Calculated properties

With r2SCAN+rVV10, we obtain for Ba4In2Te2S5 (space group P4/mbm) (600 K) a median mean free path of heat-carrying phonons of 15 nm, a median speed of heat-carrying phonons of 1.9 km s⁻¹ and a τ_median of heat-conducting phonons of 6.7 ps.